DFT results

Crystal & Case & Method & Remark & Zn 1s XPS binding energy shift (initial-state approximation) referenced to the mean of all Zn sites in the defect-free film [eV] & ΔE$_{B}$(Zn 1s, initial state) with respect to the same site in the defect-free cell [eV] \\
\hline
amorphous InGaZnO4 of low density (5.53 g/cm³) & Zn atom (bonded to 5 O; 3.65 Å from the defect) at an O vacancy holding one H (charge +1; as H on metal; the missing O was bonded to 3 In and 1 Zn; nearest metals In at 1.8 Å, In at 2.5 Å, In at 2.8 Å, In at 2.9 Å and Zn at 3.0 Å) & r²SCAN & not checked against measurements; a learned potential made the glass; without the cell's charged background, about 0.2 eV higher per unit of positive charge; with the core hole its sign may differ & -0.12 & 0.05 \\